Calculated properties

| Crystal | Symmetry | Method | Average distance d_avg from As to the 6 nearest atoms [angstrom] | Average distance d_avg from P to the 6 nearest atoms [angstrom] |
|---|---|---|---|---|
| ordered TaAs₀.₂₅P₀.₇₅ | #5 | GGA-PBE | 2.585 | 2.555 |